First-principles data

When dissociative electron ionisation of an isolated GeF3(NH2) molecule into GeF2(NH2)⁺, atomic fluorine and 2 outgoing electrons is calculated with CCSD(T)//ωB97X-D3(BJ) (remark: not checked against measurements), the thermochemical threshold energy at 0 K is 13.92 eV.
When N-doped Σ9 (114)[1-10] symmetric tilt grain boundary of fcc Rh (1 solute atom per 1.23 nm²) is calculated with r2SCAN (remark: only its sign was checked against measurements; the host has moments that may be an artifact; the fracture surfaces are metastable), the Rice-Wang change in the work of separation per solute atom (negative if embrittling) (solute at its most stable site on either fracture surface) is -1.25 eV and the change in the work of separation per area (solute at its most stable site on either fracture surface) is -0.16 J/m².
We ran rev-vdW-DF2 on the elementary step CH3CH2CHC* + * → CH3CHCHC* + H* on θ-CuAl2(001) with Al termination (remark: this method missed its lab check) and found that its activation barrier from the adsorbed reactant is 0.91 eV.
When an O atom (bonded to 4 Zn at 1.94 to 2.01 Å) in amorphous indium-zinc oxide (1:5 In:Zn) (quenched sample no. 2, free of defects) is calculated with r²SCAN with semicore states (remark: such values missed their lab check; a learned potential made the glass), the quadrupole coupling C_Q of ¹⁷O is 1.54 MHz.
When CH3CHO(ads) → CH3CO(ads) + H(ads) on the Ir(211) surface is calculated with rev-vdW-DF2 (remark: this method missed its lab check), the activation barrier from the adsorbed reactant is 0.03 eV and the energy of the transition state relative to the gas-phase reactant is -1.63 eV.
We ran ωB97M-V//ωB97X-D3(BJ) on gaseous SeH(NCO) (name: hydrido(isocyanato)selenium) and found that its Se 4p share of the orbital emptied by vertical ionization is 71 %, its N 2p share of the orbital emptied by vertical ionization is 15 %, its O 2p share of the orbital emptied by vertical ionization is 9 % and its root-mean-square radius of the orbital emptied by vertical ionization is 1.8 Å.
When the gas-phase reaction GeMe3(SMe) → GeMe3 + SMe is calculated with a collision-limit estimate on PBE0-D3(BJ) (remark: not checked against measurements), the log10 of an upper bound on the high-pressure rate constant in s⁻¹ (200 °C) is -17.1, the log10 of an upper bound on the high-pressure rate constant in s⁻¹ (300 °C) is -10.9 and the log10 of an upper bound on the high-pressure rate constant in s⁻¹ (400 °C) is -6.5.
When the reaction Si-O + HF → Si-F + H-O of one molecule with one Si-O bond in densified SiO2 glass (for one representative 1.63 Å Si–O bond, attacked Si coordinated by 4 O, leaving O by 2 Si, Si–O–Si angle 131°) is calculated with transition-state theory on r²SCAN+rVV10 (remark: not checked against measurements; the glass is a bond-switching model; the highest of 2 saddles; no tunnelling or back reaction), the log10 of the prefactor in s⁻¹ (including the zero-point term, 25 °C) is 13.6, the log10 of the rate constant in s⁻¹ (once the molecule is beside the bond, 400 °C) is 2.2, the log10 of the rate per bond in s⁻¹ (in equilibrium with the gas at 1 bar, 400 °C) is -2.1, the log10 of the prefactor in s⁻¹ (including the zero-point term, 400 °C) is 12.8, the log10 of the rate constant in s⁻¹ (once the molecule is beside the bond, 900 °C) is 6.5 and the log10 of the rate per bond in s⁻¹ (in equilibrium with the gas at 1 bar, 900 °C) is 1.2.
When cubic copper (Cu) (Fm-3m, #225) (under uniaxial strain perpendicular to (100), in-plane lattice parameters fixed) is calculated with r2SCAN, the volume change (at 1.2% tensile strain) is 1.2 %, the volume change (at 3% tensile strain) is 3.0 %, the volume change (at 6% tensile strain) is 6.0 %, the volume change (at 9% tensile strain) is 9.0 %, the volume change (at 12% tensile strain) is 12.0 % and the volume change (at 15% tensile strain) is 15.0 %.
When an O atom (neighbours In at 2.07 Å (which has 4 O), In at 2.15 Å (6 O), In at 2.20 Å (6 O); 2.83 Å from the defect) at an O vacancy (charge 0; the missing O was bonded to 2 In and 1 Ga; nearest metals Ga at 1.6 Å, In at 2.0 Å, In at 2.2 Å, Ga at 3.0 Å and In at 3.5 Å) in amorphous indium-gallium oxide (3:1 In:Ga) (broadened by 1 eV, energy scale aligned to the experimental peak of ZnO) is calculated with r²SCAN with half a core hole (remark: not checked against measurements; a learned potential made the glass), the peak cross-section of the O K-edge absorption (1st of 4 peaks) is 1.20 Mb, the peak cross-section of the O K-edge absorption (2nd of 4 peaks) is 0.71 Mb, the peak cross-section of the O K-edge absorption (3rd of 4 peaks) is 0.58 Mb and the peak cross-section of the O K-edge absorption (4th of 4 peaks) is 0.52 Mb.
We ran HSE06 on r²SCAN+rVV10 geometries on h-BN-like Al0.75Sc0.25N with 2.08% La substitution on the cation sublattice, layers constrained to be planar (relaxed lattice parameters and positions (zero stress), one Al35Sc12LaN48 SQS, no configurational averaging) (remark: this method missed its lab check) and found that its calculated band gap (counting any defect levels) is 2.97 eV.
We ran CCSD(T)//ωB97X-D3(BJ) on the gas-phase dissociation RuHF3 → RuHF2 + F (remark: not checked against measurements; a ground state's spin is unsure) and found that its bond dissociation energy at 0 K is 3.11 eV.
We ran r²SCAN on r²SCAN+rVV10 geometries on a surface Ru atom (bonded to 9 Ru, and to Cl of the adsorbate; 1.2 Å below the adsorbate-free surface's top heavy atom; one of 2 alike) beside reacted SiH2Cl2 (split into ClHSi (on O and Ru), H (on Ru) and Cl (on Ru)) on Ru(0001), with a quarter layer of O in hcp hollows (2×2) (coverage 0.99 per nm²) (remark: other products may be lower) and found that its Bader charge of Ru (ground state) is 0.12 e and its Bader charge of Ru (with the core hole, counting its charge) is -0.17 e.
When the aqueous cleavage of the Si-O bond of SiF3-OB(OH)3⁻ (a cluster model of borosilicate glass) by HF with H3O⁺ (microsolvated by 3 additional H2O, c(preassociated etchant) = 1 mol/L, associative path) is calculated with LC-ωPBE-D3(BJ)/SMD//B3LYP-D4 (remark: this method missed its lab check), the Gibbs energy of the fourth transition state relative to the separated reactants (H transfer, 25 °C) is -32.7 kJ/mol, the Gibbs energy of the fourth intermediate relative to the separated reactants (adduct, 25 °C) is -34.0 kJ/mol, the Gibbs energy of the fifth transition state relative to the separated reactants (Si-O breaks, 25 °C) is -18.1 kJ/mol and the Gibbs energy of the product complex relative to the separated reactants (25 °C) is -35.1 kJ/mol.
We ran r²SCAN+rVV10 on the removal of one surface atom as AlF3(g) on AlN(10-10), bare before modification, with each of 3.2 N per nm² replaced by 3 F (0.93 nm² supercell) (remark: not checked against measurements; an upper bound) and found that its removal energy (at the easiest site found, with any ligands taken from the surface) is 6.71 eV.
We ran scalar-relativistic CCSD(T) on the P–In pair (neutral atoms, isolated) (lowest-energy state found, classical scattering from the repulsive branch, as a function of c.m. collision energy) (remark: not checked against measurements) and found that its momentum-transfer cross section (at 100 eV) is 3.87 Å², its momentum-transfer cross section (at 300 eV) is 2.37 Å², its momentum-transfer cross section (at 1000 eV) is 1.25 Å² and its momentum-transfer cross section (at 3000 eV) is 0.600 Å².